Simulation summary

LDA predicts that the (010) surface of ZrTiSi2 (space group Pmc21) (5.2 Å film) (remark: doubtful: it includes the strain energy of another functional's geometry) has a surface energy of 2.6 J/m².

WC gives the (100) surface of epsilon-Ag3Sn (space group Pmmn) (9.6 Å film) (remark: doubtful: it includes the strain energy of another functional's geometry) a surface energy of 0.7 J/m².

r2SCAN gives the (010) surface of Na2LiRh3O6 (space group C2/m) (4.7 Å film) a surface energy of 2.1 J/m².

LDA predicts that the Al<sub>2</sub>GaNi<sub>2</sub>(11-20) surface (space group P3m1) (6.0 Å thin film) has a surface energy of 1.9 J/m².